Simulation summary

MgIn2Se2S2 [Imma]
functional: r2SCAN+rVV10
ionisation energy of a hydrogen-like donor: 9.8 meV
effective Bohr radius of a hydrogenic donor: 54.2 Å
static dielectric constant for point-charge screening: 13.5

rhombohedral NaDySe2 [R-3m, rhombohedral]
functional: r2SCAN+rVV10
ionisation energy of a hydrogen-like donor: 64.79 meV
effective Bohr radius of a hydrogenic donor: 8.8 Å
static dielectric constant for point-charge screening: 12.7

orthorhombic Zn5S3F4 [C2221, orthorhombic]
functional: r2SCAN+rVV10
ionisation energy of a hydrogen-like donor: 56.9 meV
effective Bohr radius of a hydrogenic donor: 13.8 Å
static dielectric constant for point-charge screening: 9.2

cubic ordered Ge0.625Si0.375 [P-43m, cubic]
functional: DFT (r2SCAN)
ionisation energy of a hydrogen-like donor: 8.3 meV
effective Bohr radius of a hydrogenic donor: 62.8 Å
static dielectric constant for point-charge screening: 13.8

cubic Sr4Ti3GeO12 [Im-3m, cubic]
functional: DFT (r2SCAN)
ionisation energy of a hydrogen-like donor: 1.4 meV
effective Bohr radius of a hydrogenic donor: 34.9 Å
static dielectric constant for point-charge screening: 146.2

beta-Ca2SiO4 [P21/c, monoclinic]
functional: DFT (r2SCAN)
ionisation energy of a hydrogen-like donor: 80.15 meV
effective Bohr radius of a hydrogenic donor: 7.7 Å
static dielectric constant for point-charge screening: 12.0

KGaTe2 [I4/mcm]
functional: r2SCAN+rVV10
ionisation energy of a hydrogen-like donor: 41.9 meV
effective Bohr radius of a hydrogenic donor: 17.4 Å
static dielectric constant for point-charge screening: 10.0

Nd3Sc2Ga3O12 garnet
functional: DFT (r2SCAN)
ionisation energy of a hydrogen-like donor: 43.99 meV
effective Bohr radius of a hydrogenic donor: 11.6 Å
static dielectric constant for point-charge screening: 14.0